DFT results

Within MACE-MPA-0 (machine-learned potential), Fe₃Sn₂ [R3̄m] (+1.5% (0001) biaxial strain) is found to have a volume of 16.6 Å³/atom.
Sr₂NiO₄ [I4/mmm] (magnetic ordering: ferromagnetic) was studied in PBEsol, where its energy of formation equals -2.05 eV/atom.